Compound	Symmetry	Theory	Largest atomic moment [μB]	Magnetisation [T]	Size of the spin polarisation at Fermi level [%]	Lead of parallel spins over the best other order [meV per magnetic atom]
SrCaAu2Si2	P-3m1	DFT-r2SCAN	0.07	0.05	27	6